Computed values

- (021)-oriented Ag2SiO3 surface [P212121]: DFT-r2SCAN (remark: may be polar) surface energy σ 0.87 J m-2
- In3S [R-3m], (10-17) surface: r²SCAN+rVV10 surface energy σ 0.50 J m-2
- La2Cu2Sn [Cmmm], (041) surface: DFT-r2SCAN surface energy σ 0.81 J m-2
- (24-1)-oriented Zr2Hf2C3 surface [C2/c]: DFT-r2SCAN surface energy σ 1.95 J m-2
- (11-2)-oriented AgPtBa6 surface [C2]: DFT-r2SCAN surface energy σ 0.34 J m-2
- CeRhAl4Si2 [P4/mmm], (101) surface: DFT-r2SCAN surface energy σ 1.28 J m-2
- (112)-oriented FeMn3 surface [Immm]: DFT-r2SCAN surface energy σ 1.99 J m-2
- NaInSe2 [R-3m], (10-17) surface: DFT-r2SCAN surface energy σ 0.35 J m-2
- (001)-oriented Nb3KO8 surface [P21/c]: DFT-r2SCAN surface energy σ 0.42 J m-2
- (100)-oriented In2PbS4 surface [Pnma]: r²SCAN+rVV10 surface energy σ 0.57 J m-2
- (001)-oriented GaK3O3 surface [C2/m]: DFT-r2SCAN surface energy σ 0.54 J m-2
- (10-12)-oriented Hg2La surface [P6/mmm]: DFT-r2SCAN surface energy σ 0.80 J m-2
- (100)-oriented Sc3AsTe surface [P21/m]: r²SCAN+rVV10 surface energy σ 1.07 J m-2
- (001)-oriented Bi4Ba3Li4 surface [Immm]: DFT-r2SCAN surface energy σ 0.54 J m-2
- (211)-oriented AlHf4P surface [I422]: DFT-r2SCAN surface energy σ 2.09 J m-2
- (10-11)-oriented Ag3NSeO3 surface [R3c]: DFT-r2SCAN surface energy σ 0.50 J m-2
- (11-20)-oriented IrMn3Nb2 surface [P63/mmc]: DFT-r2SCAN surface energy σ 2.45 J m-2
- (12-32)-oriented Ir3VHf2 surface [R-3m]: DFT-r2SCAN surface energy σ 2.61 J m-2
- Sr2GeSe4 [Ama2], (001) surface: DFT-r2SCAN surface energy σ 0.42 J m-2
- (103)-oriented Zr2LuN3 surface [Immm]: DFT-r2SCAN surface energy σ 1.53 J m-2
- HfNb2Mo [Immm], (110) surface: DFT-r2SCAN surface energy σ 2.49 J m-2
- (10-1)-oriented V2CuO6 surface [P-1]: r²SCAN+U surface energy σ 0.45 J m-2
- γ-ZrH [P42/mmc], (101) surface: DFT-r2SCAN surface energy σ 1.63 J m-2
- (102)-oriented Sn4TcTi surface [I4/mcm]: DFT-r2SCAN surface energy σ 0.97 J m-2
- Ca2ScSbO6 [P21/c], (10-1) surface: DFT-r2SCAN surface energy σ 1.47 J m-2
- (0001)-oriented SnKAs surface [P63mc]: r²SCAN+rVV10 surface energy σ 0.53 J m-2
- (013)-oriented Rh2Sc7Se2 surface [Imm2]: DFT-r2SCAN surface energy σ 1.08 J m-2
- (101)-oriented WYN2 surface [Pnma]: DFT-r2SCAN surface energy σ 2.07 J m-2
- (10-2)-oriented InSr2F7 surface [P21/c]: DFT-r2SCAN surface energy σ 0.59 J m-2
- (100)-oriented Sn2Rh2Ac surface [P4/nmm]: DFT-r2SCAN surface energy σ 1.05 J m-2
- Cu2CdSnSe3S [Cm], (001) surface: r²SCAN+rVV10 surface energy σ 0.42 J m-2
- (001)-oriented Gd2ICl5 surface [Pm]: DFT-r2SCAN surface energy σ 0.03 J m-2